We ran r²SCAN+rVV10 on a gain peak (mostly the O-H stretch of OH bonded to Si) in the infrared difference spectrum (after less before, reacting groups only, field normal to the surface, 20 cm-1 line width) of the step O-H* + MoO2Cl2 → O-MoO2Cl* + HCl on Si(100)-(2×1), with one OH and one H on each dimer, and every OH on the same side of the row (1.2 nm² cell) (remark: not checked against measurements; this method's intensities are noisy on Si and Ge, and weak ones by twofold or more; the product may have lower forms) and found that its IR band strength gained per cell, quoted for a single line with the same peak height is 1.7 km/mol.